orthorhombic AlGaZnAs2Se in Pmn2_1 by DFT-HSE06 -> computed band gap 1.87 eV
orthorhombic AgCaSrF5 in P2_12_12_1 by DFT-r2SCAN -> crystal density 4.83 g/cm3, E_compound − E_competing phases 45 meV atom⁻¹, cohesive energy 4.82 eV per atom
monoclinic Ru2SnFe2Mg2O12 in C2/m by DFT-r2SCAN -> net magnetisation per magnetic atom with non-collinear spins allowed 0.00 μ_B
Al2MoTe4 in Cmcm by r2SCAN+rVV10 -> formation energy from the elements -0.39 eV per atom
tetragonal Cu2GeSb2S6 in P-42m by optB86b-vdW -> formation energy from the elements -0.24 eV per atom
trigonal SnFe5 in P-3m1 by the RPA on formation and cohesion (on r2SCAN's orbitals) -> cohesive energy E_coh from ACFDT-RPA 4.06 eV per atom
orthorhombic AlIn4Fe6MnO18 in Pnnm by r2SCAN+U+rVV10 (remark: the magnetic order is undecided) -> total magnetic moment per atom 0.00 μ_B/atom
LiV(PO4)F in P-1 by r2SCAN+U (remark: the magnetic order is undecided) -> maximum local magnetic moment 1.56 μ_B, μ_0M_s 0.27 T, E(lowest non-FM order) − E(FM) 0.0 meV per magnetic atom
monoclinic Mo3V4O19 in P2_1/m, ISPIN = 1 by r2SCAN+rVV10 -> crystal density 3.74 g/cm3, cohesive energy 5.81 eV per atom
Co2Pd2Zn3 in I4/mmm, double counting: fixed, bands: r2scan, kelvin: 600 by r2SCAN+DMFT at 600 K with a fixed double counting, paramagnetic -> paramagnetic DMFT band gap 0.0 eV, max. long-lived local moment mz (DMFT, PM phase) 0.71 μ_B, largest DMFT instantaneous on-site magnetic moment (z component) 1.49 μ_B
ZnMnO2 in P3m1, (11-20) surface by DFT-r2SCAN -> specific surface energy 1.08 J/m2
monoclinic AlZnAgO3 in P2_1/m by DFT-r2SCAN -> volume per atom 11.5 Å3/atom
orthorhombic Ga2MgGeN4 in Cmc2_1 by DFT-r2SCAN -> computed band gap 2.84 eV
orthorhombic In2Mn3Cr3 in Amm2 by DFT-r2SCAN -> crystal density 6.80 g/cm3, E_compound − E_competing phases 61 meV atom⁻¹, cohesive energy 3.08 eV per atom, DOS(EF) 0.46 per eV per atom
tetragonal Mg5Se3 in P4/nmm by r2SCAN+rVV10 -> crystal density 3.53 g/cm3, E_compound − E_competing phases 26 meV atom⁻¹, cohesive energy 3.23 eV per atom, DOS(EF) 0.09 per eV per atom
trigonal Fe8Ni3TeO18 in P3 by r2SCAN+U -> formation energy from the elements -1.54 eV per atom
triclinic CoSbO6P in P1 by r2SCAN+U+rVV10 -> computed band gap 2.69 eV
CrCu11 in P2/c by DFT-r2SCAN -> formation energy from the elements 0.05 eV per atom
tetragonal GaWSi in P4/nmm by DFT-r2SCAN -> formation energy from the elements -0.10 eV per atom
tetragonal TaTiO4 in I4_1/a by r2SCAN+U -> maximum local magnetic moment 0.69 μ_B, μ_0M_s 0.00 T, E(lowest non-FM order) − E(FM) -2 meV per magnetic atom
monoclinic Sn3AlInN4 in Pm by r2SCAN+rVV10 -> crystal density 5.49 g/cm3, E_compound − E_competing phases 73 meV atom⁻¹, cohesive energy 4.34 eV per atom, DOS(EF) 0.14 per eV per atom
hexagonal Ni17La2 in P6/mmm, double counting: fixed, bands: r2scan, kelvin: 600 by r2SCAN+DMFT at 600 K with a fixed double counting -> percentage of magnetic-ion-derived states at the poorer edge of the DMFT gap Eg, reported as 0 if Eg is zero or set by a wide band 0.00 %
Ni2Si in Pnma, (013) surface, no spin by DFT-r2SCAN -> WF 5.10 eV; vs measured: Ni2Si (Pnma): work function = 4.9 eV
orthorhombic AlRh2Fe2Mn2B2 in Cmmm by DFT-r2SCAN -> maximum local magnetic moment 3.47 μ_B, μ_0M_s 1.32 T, unsigned degree of spin polarisation at EF 83 %, E(lowest non-FM order) − E(FM) 18 meV per magnetic atom